DFT results

Si(100)-(2×1), with one H on each dimer atom, reaction Si-H* + SiH2I2 → Si-SiH2I* + HI (ligand exchange on a hydrogen-ended surface), 1.18 nm² cell; HSE06-D3(BJ)//r²SCAN+rVV10 (remark: not checked against measurements); reactant adsorption energy (negative if bound) -0.62 eV; reaction energy from separated reactants to separated products 0.18 eV; energy of the adsorbed products relative to the separated reactants, before desorption -0.12 eV; energy cost of desorbing the gaseous product from the surface 0.30 eV
α-cristobalite SiO2(101) surface with a single-silanol density of 4.9 nm⁻², reaction O-GaEt2* + NH3 → O-GaEt(NH2)* + C2H6 (co-reactant's ligand exchange; following O-H* + GaEt3 → O-GaEt2* + C2H6; the grafted Ga is bonded to one O and one OH of the surface), 1.63 nm² simulation cell; ωB97M-V//r²SCAN+rVV10 (remark: not checked against measurements); reactant adsorption energy (negative if bound) -0.95 eV; reaction energy from separated reactants to separated products -0.28 eV; best-site reaction energy including product desorption, from separated reactants to separated products (best of the sites found) -0.72 eV; energy of the adsorbed products relative to the separated reactants, before desorption -0.61 eV; energy cost of desorbing the gaseous product from the surface 0.33 eV